Within RPBE, NaSrMg (space group P3m1) (compare: mixture) is found to have a bandgap computed using the RPBE functional of 0.00 eV.

Within RPBE, cubic Mg2PtAg (space group Fm-3m, cubic) (compare: mixture) is found to have a bandgap computed using the RPBE functional of 0.00 eV.